Q: What does transition-state theory on optB88-vdW//r2SCAN+rVV10 give for the reaction [C4H7O]* + Hf(NMe2)4 → NMe2* + [C4H7O]Hf(NMe2)3* (Hf(NMe2)4 = tetrakis(dimethylamido)hafnium) at a full inhibitor layer of butanal (bound by butanal → C4H7O* + ½ H2; 4.0 per nm²), less one molecule per cell, on bare (110) face of tungsten (1.48 nm² cell, gas at 10 Pa) (remark: not checked against measurements; with estimated vibrations)?
A: The log10 of the rate constant of the reaction from the adsorbed state in s⁻¹ (250 °C) is -6.1.

Task: estimate the transition-state theory on ωB97M-V//r2SCAN+rVV10 result for the reaction O-[C3H9Si]* + InMe3 → O-InMe2* + [C3H9Si]Me (InMe3 = trimethylindium) at a full inhibitor layer of (dimethylamino)trimethylsilane (bound by SiMe3(NMe2) + H* → SiC3H9* + C2H7N; 2.8 per nm²) on amorphous SiO2 with 4.1 OH per nm² (1.45 nm² cell, gas at 10 Pa) (remark: not checked against measurements; one patch of a glass that a learned potential made; the slab has a lower form; with estimated vibrations).
Answer: log10 of the rate constant of the reaction from the adsorbed state in s⁻¹ (250 °C) -11.6

Q: What does transition-state theory on optB88-vdW//r2SCAN+rVV10 give for the reaction Ru(tmm)(CO)3 → Ru(tmm)(CO)2* + CO (Ru(tmm)(CO)3 = tricarbonyl(trimethylenemethane)ruthenium) at a full inhibitor layer of hexafluoroacetylacetone (enol) (bound by Hhfac + NH2* → C5HO2F6* + NH3; 1.7 per nm²) on NH₂/NH-terminated amorphous Si₃N₄ (4.3 NH₂/nm², 4.3 NH/nm²) (1.16 nm² cell, gas at 10 Pa) (remark: not checked against measurements; an unconfirmed saddle; its edge-sharing tetrahedra may be unusually reactive; one patch of a glass that a learned potential made; the slab has a lower form; with estimated vibrations)?
A: The log10 of the rate constant of the reaction from the adsorbed state in s⁻¹ (250 °C) is -9.6.

Task: estimate the transition-state theory on HSE06-D3(BJ)//r2SCAN+rVV10 result for the reaction [C5HF6O2]* + MoCl5 → Cl* + [C5HF6O2]MoCl4 at a full inhibitor layer of hexafluoroacetylacetone (enol) (bound by Hhfac + OH* → C5HO2F6* + H2O; 2.7 per nm²), less one molecule per cell, on amorphous Al₂O₃ film surface with an areal OH density of 7.2/nm² (1.11 nm² cell, gas at 10 Pa) (remark: not checked against measurements; from a constrained structure, not a true saddle; one patch of a glass that a learned potential made; the slab has a lower form; the true top may be higher; with estimated vibrations).
Answer: log10 of the rate constant of the reaction from the adsorbed state in s⁻¹ (400 °C) 1.8

Q: What does transition-state theory on rev-vdW-DF2//r2SCAN+rVV10 give for the reaction Ru(tmm)(CO)3 → Ru(tmm)(CO)2* + CO (Ru(tmm)(CO)3 = tricarbonyl(trimethylenemethane)ruthenium) at a full inhibitor layer of butylphosphonic acid (bound by BuPO3H2 + OH* → PC4H10O3* + H2O; 3.3 per nm²), less one molecule per cell, on amorphous HfO2 with 6.7 OH per nm² (1.19 nm² cell, gas at 10 Pa) (remark: not checked against measurements; an unconfirmed saddle; one patch of a glass that a learned potential made; with estimated vibrations)?
A: The log10 of the rate constant of the reaction from the adsorbed state in s⁻¹ (250 °C) is -8.7.

Q: What does transition-state theory on optB88-vdW//r2SCAN+rVV10 give for the reaction [C6H15O3Si]* + RuCp2 → C5H5* + [C6H15O3Si]Ru(C5H5)* (RuCp2 = bis(cyclopentadienyl)ruthenium) at a full inhibitor layer of trimethoxy(propyl)silane (bound by Si(nPr)(OMe)3 → SiC6H15O3* + ½ H2; 1.9 per nm²) on bare Ru(0001) (1.57 nm² cell, gas at 10 Pa) (remark: not checked against measurements; a structure isn't fully relaxed; from a constrained structure, not a true saddle; with estimated vibrations)?
A: The log10 of the rate constant of the reaction from the adsorbed state in s⁻¹ (250 °C) is -30.3.